Calculated properties

We ran HSE06 at r2SCAN's lattice on a sulfur–calcium defect pair (S_O–Ca_Hf) in monoclinic HfO2 (charge state +4, 3-fold coordinated O site, C1 symmetry) (remark: the structure may be metastable in r2SCAN) and found that its mean S–O distance (defect S to 3 O neighbours) is 1.544 Å.